DFT results

compound	case	theory	remark	result
amorphous In-Ga-Zn-O (In:Ga:Zn = 5:1:3)	In atom (with a share of the trapped electrons; neighbours O at 2.12, 2.14, 2.25 and 2.32 Å; nearest metal Zn at 2.62 Å; 3.66 Å from the defect) at interstitial H (charge -1; as a hydroxyl; nearest metals Zn at 2.4 Å, In at 2.6 Å, Zn at 2.6 Å, In at 2.7 Å and Zn at 2.9 Å)	LAK on r2SCAN geometries	such values missed their lab check, which had only other elements; a learned potential made the glass; it may ionize in a larger cell; metals trap two of the electrons, and in HSE06 such forms are almost never as stable as charge +1; includes a lasting rearrangement of the glass	¹¹⁵In quadrupolar coupling constant C_Q -341 MHz; EFG asymmetry parameter η 0.27
ReI₄ + I channel of gas-phase ReI₅ dissociation	-	ωB97M-V//ωB97X-D3(BJ)	not checked against measurements; far from the other functionals	bond strength (BDE, 0 K) 1.20 eV